Calculated properties

## amorphous Sb8As6Te86
r2SCAN+rVV10 results
remark: a learned potential made the glass
mass density: 5.74 g/cc

## Mo$_{70}$Co$_{30}$ metallic glass
r²SCAN results
remark: a learned potential made the glass; some cells are partly ordered
mass density: 9.81 g/cc

## a-SiO$_2$–TiO$_2$ (94 mol% SiO$_2$, 6 mol% TiO$_2$)
a learned potential results
mass density: 2.211 g/cc
atomic density: 65.199 atoms/nm³
mean cation coordination number: 4.006

## a-Sb$_{18}$Te$_{48.4}$Se$_{33.6}$ (at.%)
a learned potential results
mass density: 5.499 g/cc
atomic density: 30.051 atoms/nm³
average coordination number: 2.561

## amorphous Co70Hf16B14
r²SCAN results
remark: a learned potential made the glass
mass density: 10.2 g/cc

## a-HfO$_2$–TiO$_2$ (64 mol% HfO$_2$, 36 mol% TiO$_2$)
r2SCAN+rVV10 results
remark: a learned potential made the glass
mass density: 7.60 g/cc

## a-B$_2$O$_3$–La$_2$O$_3$–TiO$_2$ (50 mol% B$_2$O$_3$, 19.5 mol% La$_2$O$_3$, 30.5 mol% TiO$_2$)
r2SCAN+rVV10 results
remark: a learned potential made the glass
mass density: 3.941 g/cc
modulus of elasticity in tension: 79.367 GPa
mean cation coordination number: 4.739
average nearest-neighbor bond length: 1.971 Å
energy of formation: -3.027 eV/atom

## a-Ge$_{20}$Si$_{30}$Te$_{19}$Se$_{31}$ (at.%)
r2SCAN+rVV10 results
remark: a learned potential made the glass
mass density: 4.112 g/cc
modulus of elasticity in tension: 27.672 GPa
average coordination number: 2.997
average nearest-neighbor bond length: 2.450 Å
energy of formation: -0.108 eV/atom